Simulation summary

the (100) antiperovskite Ni3InN surface (no spin) was studied in DFT (r2SCAN), where its surface energy equals 1.3 J/m2.

Within DFT (r2SCAN), the (211) C15 CeOs2 surface is found to have a surface energy of 2.2 J/m2.

the (031) TaMo2Te5I surface (#59) was studied in DFT (r2SCAN) (remark: perhaps lowered by a distortion), where its surface energy equals 0.1 J/m2.

The (100) surface of Zn2Ge3O8 (Pmn21) was studied in DFT (r2SCAN), where its surface energy equals 1.2 J/m2.

Within DFT (r2SCAN), the (011) face of ThP2O7 (thorium diphosphate) (#2) is found to have a surface energy of 0.7 J/m2.

The (331) surface of GaAl3As4 (P-43m) was studied in DFT (r2SCAN) (remark: may be polar), where its surface energy equals 1.0 J/m2.

Within DFT (r2SCAN), the (100) SnSi9 surface (#13) (remark: may be polar) is found to have a surface energy of 1.4 J/m2.

the (10-1) V32N3 surface (#10) was studied in DFT (r2SCAN), where its surface energy equals 2.8 J/m2.

Within DFT (r2SCAN), the (201) LiHgGaS3 surface (#9) is found to have a surface energy of 0.5 J/m2.

the (001) Ti33N40 surface (#83) was studied in DFT (r2SCAN), where its surface energy equals 1.3 J/m2.

Within r2SCAN+rVV10, the (111) Pd3Pb3Bi4 surface (#69) (remark: perhaps lowered by a distortion) is found to have a surface energy of 0.6 J/m2.

Within DFT (r2SCAN), the (11-22) surface of ThB2 (P6/mmm) is found to have a surface energy of 1.9 J/m2.

The (102) surface of Zr3NbP8 (Pm) was studied in DFT (r2SCAN), where its surface energy equals 1.1 J/m2.

the (110) Nd2CuGa3 surface (#44) was studied in DFT (PBEsol), where its surface energy equals 1.2 J/m2.

Within r2SCAN+rVV10, the (-211) Zn6In5GaAs6Te6 surface (#1) is found to have a surface energy of 0.6 J/m2.

Within DFT (r2SCAN), the (111) surface of Pr2O3 (Ia-3) is found to have a surface energy of 0.9 J/m2.

The (111) face of Na3Li2NbO4(O2) (#15) was studied in DFT (r2SCAN), where its surface energy equals 0.6 J/m2.

Within DFT (r2SCAN), the (001) surface of V8Si8As7Te (P4mm) is found to have a surface energy of 0.8 J/m2.

the (101) MgSb2S4 surface (#12) was studied in DFT (r2SCAN), where its surface energy equals 0.2 J/m2.

The (105) surface of Zr4Ge3Si5 (I-4m2) was studied in DFT (r2SCAN), where its surface energy equals 1.4 J/m2.

the (100) Zr3Ni4Sn3 surface (#119) (no spin) was studied in DFT (r2SCAN), where its surface energy equals 1.8 J/m2.

Within DFT (r2SCAN), the (0001) surface of PmAl3 (R-3m) is found to have a surface energy of 1.2 J/m2.

Within DFT (r2SCAN), the (100) Be11NiSe12 surface (#43) is found to have a surface energy of 0.4 J/m2.

The (20-1) surface of realgar (As4S4) (P21/c) was studied in r2SCAN+rVV10, where its surface energy equals 0.2 J/m2.

Within r2SCAN+rVV10, the (11-2) surface of Pr3RhTe4 (Cc) is found to have a surface energy of 0.8 J/m2.

the (110) Ag2InGaTe2Se2 surface (#5) was studied in r2SCAN+rVV10, where its surface energy equals 0.4 J/m2.

the (111) Ni2CuAl surface (#225) was studied in DFT (r2SCAN), where its surface energy equals 2.3 J/m2.

the (201) Ca3Y2GeS4 surface (#12) was studied in DFT (r2SCAN), where its surface energy equals 0.6 J/m2.

Within r2SCAN+rVV10, the (120) NaGaSe2 surface (#33) is found to have a surface energy of 0.6 J/m2.

the (111) Co3FeN4 surface (#215) was studied in DFT (r2SCAN), where its surface energy equals 1.3 J/m2.

Within DFT (r2SCAN), the (001) Sc2ZrGe5Se surface (#59) is found to have a surface energy of 0.4 J/m2.

The (0001) surface of Ra2Hf6N9 (P-31m) was studied in DFT (r2SCAN), where its surface energy equals 0.1 J/m2.